First-principles data

TASK on r²SCAN geometries gives cubic BN (F-43m) doped with S on 3.12% of the N sites (2.7×10²¹ cm⁻³) (neutral dopants arranged periodically, fixed undoped r2SCAN cell, without spin-orbit interaction) (remark: not checked against measurements) an E$_{F}$ relative to the CB edge (undoped host, equal number of excess electrons, jellium countercharge) of 0.790 eV.
TASK on r²SCAN geometries gives GaN (space group P6_3mc) doped with 6.1×10²⁰ cm⁻³ of Hf replacing 1.39% of the Ga atoms (neutral dopants arranged periodically, fixed undoped r2SCAN cell, without spin-orbit interaction) (remark: not checked against measurements) a height of the Fermi level above the conduction band bottom for rigid-band doping of the pure crystal to the same free-electron density of 0.943 eV and a rigid-band density of states at the Fermi level of the undoped host at the same electron concentration of 1.3e+21 per eV per cm³.
LAK on r²SCAN geometries predicts that InAlP$_{2}$ (P-4m2) with 1.56% of the P sites occupied by Se (3.4×10²⁰ cm⁻³) (ordered alloy, periodic dopants in charge state q = 0, undoped lattice parameters from r2SCAN, w/o SOC) (remark: not checked against measurements) has a height of the Fermi level above the conduction band bottom for rigid-band doping of the pure crystal to the same free-electron density of 0.172 eV and a rigid-band density of states at the Fermi level of the undoped host at the same electron concentration of 3.7e+21 per eV per cm³.
r²SCAN predicts that heavily doped AlAs (F-43m) with 3.12% substitution of As by S ([S] = 6.8×10²⁰ cm⁻³) (neutral dopants arranged periodically, fixed undoped r2SCAN cell, without spin-orbit interaction) (remark: not checked against measurements) has a height of the Fermi level above the conduction band bottom for rigid-band doping of the pure crystal to the same free-electron density of 0.328 eV and a rigid-band density of states at the Fermi level of the undoped host at the same electron concentration of 3.6e+21 per eV per cm³.
TASK on r²SCAN+rVV10 geometries predicts that 2H-WSe$_{2}$:Cl (P63/mmc, [Cl] = 3.2×10²⁰ cm⁻³, 1% of Se sites) (layered bulk, neutral dopants in a periodic supercell, undoped r2SCAN+rVV10 lattice parameters, without SOC) (remark: not checked against measurements) has a height of the Fermi level above the conduction band bottom for rigid-band doping of the pure crystal to the same free-electron density of 0.094 eV and a rigid-band density of states at the Fermi level of the undoped host at the same electron concentration of 6.2e+21 per eV per cm³.
TASK on r²SCAN geometries gives Ia-3 In$_{2}$O$_{3}$ containing 1.9×10²¹ P atoms/cm³ in place of 6.25% of the In atoms (ordered neutral dopants, site CN = 6 (O neighbors), undoped-host lattice (r2SCAN), site sym. 2, w/o SOC) (remark: not checked against measurements; the host is distorted throughout the cell) a height of the Fermi level above the conduction band bottom for rigid-band doping of the pure crystal to the same free-electron density of 2.217 eV and a rigid-band density of states at the Fermi level of the undoped host at the same electron concentration of 3.8e+21 per eV per cm³.
r²SCAN gives In$_{2}$O$_{3}$ in the Ia-3 structure with 1.04% substitution of O by H (4.8×10²⁰ cm⁻³) (neutral dopants arranged periodically, fixed undoped r2SCAN cell, without spin-orbit interaction) (remark: not checked against measurements) an E$_{F}$ relative to the CB edge (undoped host, equal number of excess electrons, jellium countercharge) of 0.846 eV.
TASK on r²SCAN geometries gives diamond (Fd-3m) with Sb on 1.56% of the C sites (2.8×10²¹ cm⁻³) (periodic array of neutral dopants, at the undoped r2SCAN lattice, no spin-orbit coupling) (remark: not checked against measurements) a height of the Fermi level above the conduction band bottom for rigid-band doping of the pure crystal to the same free-electron density of 0.440 eV and a rigid-band density of states at the Fermi level of the undoped host at the same electron concentration of 1e+22 per eV per cm³.